Computed values

Calculations on antifluorite Be2C (-3% equibiaxial strain in (001)) with GW (G0W0@PBE) yield a computed direct gap E_g,dir of 5.161 eV.

Calculations on fluorite-type NiSi2 (at 2 GPa) with DFT (PBE) yield a computed energy gap of 0.00 eV.

With optB88-vdW, we obtain for CsCl-type YMg a near-Fermi-level density of states (DOS, window half-width ≈ 0.2 eV) of 1.251 states/eV per atom and a mean Fermi velocity ⟨v_F⟩ of 2.885 10⁵ m/s.

With DFT (PBEsol), we obtain for TaNb3 (space group P4/mmm) (on the lattice of TaMo3) an electron-phonon resistivity at 300 K of 12.6 μΩ·cm.